First-principles data

Formula & Case & Functional & Remark & Result \\
\hline
otherwise H-covered 4H-SiC(0001) with bilayer steps & reaction SiH2(g) → SiH2* (addition to dangling bonds; one Si atom bonds to the bare site) at a bare C atom at a step's edge, a neighbouring C bears H, 2.62 nm² cell & r2SCAN+rVV10 & this method missed its lab check on barriers; no saddle was found & activation energy from the start of the reaction path 0.00 eV \\
amorphous In-Ga-Zn oxide (In:Ga:Zn = 5:1:3) & O atom (bonded to 3 In and 1 Zn; 2.69 Å from the defect) at an O vacancy (charge 0; the missing O was bonded to 2 In, 1 Ga and 1 Zn; nearest metals Ga at 1.8 Å, In at 2.1 Å, In at 2.1 Å, Zn at 2.5 Å and Ga at 3.5 Å) & DFT-r2SCAN & not checked against measurements; a learned potential made the glass; with the core hole its sign may differ & O 1s BE shift (initial state only) vs. mean O BE of the defect-free film 0.04 eV; change in the atom's initial-state O 1s binding energy on introducing the defect 0.19 eV \\
the gas-phase dissociation RhCp(CO)(py)⁺ → Rh(CO)(py)⁺ + Cp & py: pyridine & ωB97M-V//ωB97X-D3(BJ) & not checked against measurements; a ground state's spin is unsure & 0 K dissociation energy 3.45 eV \\
the aqueous cleavage of the Si-N bond of SiH3-NHSiH3 (a cluster model of hydrogen-rich nitride or polysilazane) by HF with H3O⁺ & 3 further explicit waters, etchant at 1 mol/L, its parts already together, associative path & DLPNO-CCSD(T)/CBS//B3LYP-D4 plus ωB97M-V/SMD solvation & this method missed its lab check & ΔGRC relative to isolated reactants (T = 25 °C) 16.5 kJ/mol; Gibbs energy of activation for TS1 measured from the separated reactants (Si-F formation and H transfer, 25 °C) 26.5 kJ/mol; relative Gibbs energy of the intermediate adduct (25 °C, separated reactants taken as zero) -26.6 kJ/mol; free energy of the second transition state (Si–N bond breaking) relative to the isolated reactants at 25 °C -13.5 kJ/mol; G(product complex) − G(separated reactants) at 25 °C -54.6 kJ/mol \\
P + La system (two neutral atoms in free space) & lowest electronic state identified & scalar-relativistic r2SCAN & - & ε_HOMO(R = 1.2 Å) -2.14 eV; ε_HOMO(R = 1.3 Å) -2.78 eV; ε_HOMO(R = 1.4 Å) -2.66 eV; ε_HOMO(R = 1.5 Å) -2.86 eV; ε_HOMO(R = 1.6 Å) -2.81 eV; ε_HOMO(R = 1.8 Å) -2.82 eV \\
Σ17 (223)[1-10] symmetric tilt boundary of a rock-salt TiC bicrystal & - & RPBE & not checked against measurements; a lower structure may exist & σGB (grain boundary energy) 1.706 J m⁻² \\
α-Al2O3 & Sb_Al defect, charge -1, spin 1/2, about C3 symmetry, nucleus: Al with 6 O at 1.88 to 2.00 Å, 3.17 Å from the atom with the most spin & r2SCAN on HSE06 geometries & - & aluminum-27 nuclear quadrupole coupling eQV_zz/h 2.44 MHz; spin-up minus spin-down electron count in the atom's Voronoi cell 0.025 electrons \\
the gas-phase dissociation NH2OH⁻ (in loosely held pieces) → H2NO + H⁻ & parent molecule: hydroxylamine & ωB97M-V//ωB97X-D3(BJ) & not checked against measurements; the ion is at best metastable & 0 K dissociation energy 2.22 eV \\